Simulation summary

formula  symmetry  functional  remark  energy of mixing from Ba2NiSbO6 and Sr2NiSbO6 in the Fm-3m structure [meV/atom]
cubic BaSrNiSbO6  F-43m  optB88-vdW  doubtful: the cell and its end members may not have kept one structure  8.247